compound, symmetry, system, theory, V/N [Å³/atom]
ZnSnN2, R3m, at 10 GPa, PBEsol, 12.7
Ti3IrSi4, Pm, -1% biaxial strain in the (001) plane, PBE, 14.5